DFT results

Ca2ThTe4 [Cmmm] was studied in r2SCAN, where its density equals 5.24 g/cc, its energy relative to competing phases equals 12 meV per atom and its cohesive energy (E_coh) equals 4.43 eV/atom.
Within r2SCAN, Cs2MoO4 (cesium molybdate) [Fd-3m] is found to have a density of 4.49 g/cc and a cohesive energy (E_coh) of 4.82 eV/atom. As measured, Cs2MoO4 (orthorhombic, Pnma) has a density of 4.38 g/cm³ (298 K).
HfAuGa [P-6m2] was studied in r2SCAN, where its density equals 13.60 g/cc, its cohesive energy (E_coh) equals 4.78 eV/atom and its DOS at the Fermi level equals 0.29 per eV per atom.
Within r2SCAN, GaSn7 [P-43m] is found to have a density of 5.56 g/cc, an energy relative to competing phases of 28 meV per atom, a cohesive energy (E_coh) of 3.18 eV/atom and a DOS at the Fermi level of 0.31 per eV per atom.
Sr2(O2)F2 [C2/m] was studied in r2SCAN, where its density equals 4.51 g/cc, its energy relative to competing phases equals 28 meV per atom and its cohesive energy (E_coh) equals 4.98 eV/atom.
Within r2SCAN, CsPt3Pb4 [R-3m] is found to have a density of 9.92 g/cc, an energy relative to competing phases of 41 meV per atom, a cohesive energy (E_coh) of 3.92 eV/atom and a DOS at the Fermi level of 0.39 per eV per atom.
Within r2SCAN, NaPo6Te2 [P-3m1] is found to have a density of 7.92 g/cc, a cohesive energy (E_coh) of 2.19 eV/atom and a DOS at the Fermi level of 0.719 per eV per atom.
Within r2SCAN, CaMgTi2O6 [P21/m] is found to have a density of 4.03 g/cc, an energy relative to competing phases of 59 meV per atom and a cohesive energy (E_coh) of 6.31 eV/atom.
Within r2SCAN+rVV10, Pb2SeI2 [R-3m] is found to have a density of 6.80 g/cc, an energy relative to competing phases of 7 meV per atom and a cohesive energy (E_coh) of 3.06 eV/atom.
Within r2SCAN+rVV10, ordered Ba0.875Sr0.125TiO3 [R3m] is found to have a density of 5.93 g/cc, an energy relative to competing phases of 2 meV per atom and a cohesive energy (E_coh) of 6.62 eV/atom.
Within r2SCAN, NaBeSb [P63/mmc] is found to have a density of 3.68 g/cc, an energy relative to competing phases of 3 meV per atom and a cohesive energy (E_coh) of 2.78 eV/atom. As measured, it has a density of 3.71 g/cm³ (Ni2In type, directly measured density).
Sr3SnCl8 [I4/mmm] was studied in r2SCAN+rVV10, where its density equals 3.32 g/cc, its energy relative to competing phases equals 23 meV per atom and its cohesive energy (E_coh) equals 4.13 eV/atom.
ThBiPo [Pnma] was studied in r2SCAN+rVV10, where its density equals 10.98 g/cc, its energy relative to competing phases equals 120 meV per atom, its cohesive energy (E_coh) equals 4.56 eV/atom and its DOS at the Fermi level equals 0.85 per eV per atom.
Within r2SCAN+rVV10, AgSbTe2 (silver antimony telluride) [R-3m] is found to have a density of 7.24 g/cc, an energy relative to competing phases of 11 meV per atom, a cohesive energy (E_coh) of 2.84 eV/atom and a DOS at the Fermi level of 0.25 per eV per atom. In the lab, AgSbTe2 (Fm-3m) shows a density of 7.12 g/cm³ (composition may be Ag19Sb29Te52).
Within r2SCAN, Sc2B2S [P-6m2] is found to have a density of 3.69 g/cc, an energy relative to competing phases of 81 meV per atom, a cohesive energy (E_coh) of 5.99 eV/atom and a DOS at the Fermi level of 0.39 per eV per atom.
Zn2AsPSe6 [P31m] was studied in rev-vdW-DF2, where its density equals 5.02 g/cc and its energy relative to competing phases equals 94 meV per atom.